* TiPt2S3Se3 (space group R3): PBEsol calculated band gap 0.78 eV
* Hg6Cu (space group R-3m): r2SCAN average DOS within approximately ±0.2 eV of the Fermi level 0.287 states/eV per atom